First-principles data

Q: What does HSE06 hybrid DFT give for Ca₂Ga₂O₅ (Ima2)?
A: The theoretical Eg (direct) is 4.03 eV, the density ρ is 4.57 g cm⁻³ and the energy relative to competing phases is 24 meV/atom.

Q: What does HSE06 hybrid DFT give for stannous selenide (P4₁2₁2)?
A: The theoretical Eg (direct) is 1.12 eV.
Experimentally, SnSe (Pnma) has a smallest direct gap of 1.3 eV (bulk).

Q: What does HSE06 hybrid DFT give for KYHf₃CN₄ (R3m)?
A: The theoretical Eg (direct) is 1.99 eV.

Task: estimate the HSE06 hybrid DFT result for Ag₂CdSnSe₄ (Pc).
Answer: theoretical Eg (direct) 0.99 eV

Task: estimate the HSE06 hybrid DFT result for Sr₃Hg₃Sb₄ (I4̄3d).
Answer: theoretical Eg (direct) 0.73 eV

Task: estimate the HSE06+D3 result for GeSe2 (I41/a).
Answer: theoretical Eg (direct) 2.65 eV, theoretical Eg (with SOC) 2.40 eV, density ρ 4.69 g cm⁻³ and energy relative to competing phases 31 meV/atom
When GeSe2 (P21/c) is measured, the band gap is 2.5 eV (crystalline). When GeSe2 (amorphous) is measured, the optical gap is 2.25 eV. When GeSe2 (orthorhombic) is measured, the density is 4.345 g/cm³.

Task: estimate the HSE06 hybrid DFT result for ZnSn2Te (R3m).
Answer: theoretical Eg (direct) 0.62 eV, density ρ 5.48 g cm⁻³ and energy relative to competing phases 118 meV/atom

Q: What does r2SCAN meta-GGA give for Au₃Si₄P₄H (P6₃mc)?
A: The theoretical Eg (direct) is 1.27 eV.